formula & symmetry & case & theory & remark & result \\
\hline
clean (110) surface of GaAs & - & surface Ga atom (bonded to 3 As, and to N of the adsorbate; 0.2 Å below the adsorbate-free surface's top heavy atom; one of 2 alike) beside intact adsorbed Sn(NMe2)4, adsorbate coverage of 0.74 per nm² & r2SCAN on r2SCAN+rVV10 geometries & partly dissociated, with a bond stretched by over 18% & Bader charge on Ga in the ground state 0.91 e; QTAIM charge of Ga in the presence of the core hole, including the hole's charge 0.90 e; max–min spread in initial-state Ga 2p3/2 chemical shifts among like atoms 0.14 eV \\
thermal ALD of CoSi2 on Co/Si-terminated CoSi2(110) from Co(CH2CHCH2)(CO)3, then Si3H8 & - & doses: 10 Pa for 2 s then 100 Pa for 10 s, with 5 s purges & a mean-field microkinetic model on r2SCAN+rVV10//rev-vdW-DF2 (worse than guessing on published processes) & this model missed its lab check; the model has no sink for the precursor's carbon, so any that stays limits growth; no growth of CoSi2, with solid C favoured; that may be false, as this functional puts deposition too far uphill & net number of Co atoms deposited per unit area per cycle at 200 °C 0.00 atoms/nm²; net number of Si atoms deposited per unit area per cycle at 200 °C 0.00 atoms/nm²; net number of Co atoms deposited per unit area per cycle at 300 °C 0.00 atoms/nm²; net number of Si atoms deposited per unit area per cycle at 300 °C 0.00 atoms/nm²; net number of Co atoms deposited per unit area per cycle at 400 °C 0.00 atoms/nm²; net number of Si atoms deposited per unit area per cycle at 400 °C 0.00 atoms/nm² \\
Ge4SSe3 & P-1 & As_{Se}, ordered alloy, Wyckoff position 2i, coordinated by 3 Ge at an average distance of 2.57 Å & HSE06 & may be too deep; not checked against measurements & (0/-) thermodynamic transition level above the valence band edge 0.19 eV \\
amorphous In-Ga mixed oxide with a molar In-to-Ga ratio of 3:1 & - & O atom (bonded to 2 In and 1 Ga at 1.79 to 2.13 Å), melt-quench model no. 5, without defects & HSE06 on r2SCAN geometries & such values missed their lab check; a learned potential made the glass & ¹⁷O quadrupole coupling constant (C_Q) 5.83 MHz \\